Computed values

Compound; Space group; Case; Theory; Remark; Result; measured
GaBiO3; Cm; -; DFT (PBEsol); -; volume 13 Å³/atom; -
LaFrO2; P6_3/mmc; -; r2SCAN+D3(BJ)-ATM; -; static dielectric constant 22; -
Cu3Pd; I4/mmm; -; N12; -; lowest optical phonon at the zone centre (negative if imaginary) 136.7 cm⁻¹; -
TlNa2CuO2; I4mm; -; DFT (PBEsol); without LO-TO splitting; highest zone-center phonon frequency 621 cm-1; -
rock-salt MgSe; Fm-3m; -; WC; -; theoretical band gap 1.8 eV; MgSe (zinc blende, F-43m): band gap = 4.05 eV (300 K)
In2Al2GaSb4As; Imm2; -; DFT (PBEsol); -; "shear modulus (Hill average) 26.37 GPa; Young's modulus (Hill average) 67.38 GPa; Poisson's ratio (Hill average) 0.278; Vickers hardness (empirical estimate) 3.981 GPa; longitudinal speed of sound in a polycrystal 4.102 km/s; transverse speed of sound in a polycrystal 2.275 km/s"; -
InGaAl3As5; R3m; on the lattice of InGaAl3P5; hybrid DFT (HSE06); -; theoretical smallest direct gap 1.761 eV; -
TbRu2B2; I4/mmm; -; DFT (PBEsol); -; "elastic constant C13 42.46 GPa; elastic constant C33 131.4 GPa; elastic constant C44 38.76 GPa; largest spin moment on one atom 5.956 μB; Poisson's ratio (Hill average) 0.183; longitudinal speed of sound in a polycrystal 4.158 km/s"; -